Calculated properties

r2SCAN meta-GGA predicts that V₃CuO₈ (Cm) has a site-projected magnetic moment of Cu of 0.32 μ_B.

r2SCAN meta-GGA gives CaHfPd2 (P4/mmm) a theoretical SOC-corrected band gap of 0.00 eV.

r2SCAN meta-GGA gives RuLi₂NaF₆ (R3) a Li–F nearest-neighbor distance of 1.89 angstrom, a Ru–F nearest-neighbor distance of 1.99 angstrom and a Na–F nearest-neighbor distance of 2.19 angstrom.

r²SCAN+rVV10 gives Nb₄CoTe₄ (Pbam) a mean Bader charge on cobalt atoms of -1.06 e, a mean Bader charge on niobium atoms of 1.00 e and a mean Bader charge on tellurium atoms of -0.73 e.

r2SCAN meta-GGA gives TiMnFe (Imma) a μ0M of 0.92 T and a spin polarization ratio at the Fermi level of 62 %.

r²SCAN shifted to the HSE06 gap gives InBaIO₆ (P312) a static refractive index n(0) of 1.79, a high-frequency dielectric constant of 3.19, a 589 nm refractive index of 1.81, a long-wavelength Δn of 0.026, a birefringence Δn at 589 nm of 0.028 and a reciprocal dispersive power of 42.

r2SCAN meta-GGA predicts that Ga₂Zn₈Pt (C2/m) has an unscreened intraband plasma energy of 6.03 eV, a lowest bare plasma energy over all polarisations of 4.77 eV, a lowest volume plasmon energy Ep of 13.03 eV, a plasmonic quality factor −ε1/ε2 at 633 nm of 0.67, a solar absorptance of an opaque sample of 24 % and a VLT (10 nm film) of 13 %.

r²SCAN+U gives WTaCaO₆ (P4₂nm) a shear modulus of 80.5 GPa, a tensile modulus of 211 GPa, a Poisson coefficient of 0.31, a density ρ of 7.40 g/cm³, a bulk modulus under hydrostatic loading of 186 GPa and a universal anisotropy index A^U of 1.4.

r2SCAN meta-GGA gives Pt₂CoCr (P4/mmm) a mean Bader charge on chromium atoms of 1.07 e, a mean Bader charge on cobalt atoms of 0.47 e and a mean Bader charge on platinum atoms of -0.77 e.

HSE06 hybrid DFT gives CrCo₃Li₃O₈ (C2/m) a theoretical smallest direct band-gap energy Eg,dir of 1.82 eV.

HSE06 hybrid DFT gives ZrCaSb₂ (R3̄m) a theoretical SOC-corrected band gap of 0.00 eV.

r²SCAN shifted to the HSE06 gap+SOC predicts that CsAt₂F (P4/mmm) has a static refractive index n(0) of 2.17, a high-frequency dielectric constant of 4.71, a 589 nm refractive index of 2.40, a long-wavelength Δn of 0.922, a birefringence Δn at 589 nm of 1.426 and an E_onset (direct absorption, α = 1/μm) of 1.56 eV.

r2SCAN meta-GGA gives PtLaSr₂O₆ (Fm3̄m) a DOS at EF of 0.40 per eV per atom.

r2SCAN meta-GGA predicts that Sr2Pt4GeSb3 (P-4m2) has a maximum ρλ over the transport axes of 31.1 ×10⁻¹⁶ Ω m².

r²SCAN+U gives SnFe₂Cl₆ (C2/m) an electron effective mass along b of 5.6 m_e, an effective mass of conduction electrons along a direction inclined 19° to the reciprocal lattice vector a* of 13 m_e and an effective mass of electrons at an angle of 19° to the crystallographic c axis of 36 m_e.

r2SCAN meta-GGA gives ScPt12Sn3 (P4/mmm) a density of states at the Fermi level with spin-orbit coupling of 0.42 per eV per atom.